Crystal & Space group & Case & Theory & Calculated height of the onset of absorption above the band gap [eV] & Refractive index at 589 nm & Birefringence at 589 nm \\
\hline
monoclinic BeB2O4 & Pc, no. 7 & gap: HSE06, wavelength: 589, thickness: 500 & an independent-particle absorption spectrum (r2SCAN, shifted to HSE06's gap) & 0.44 & 1.68 & 0.005 \\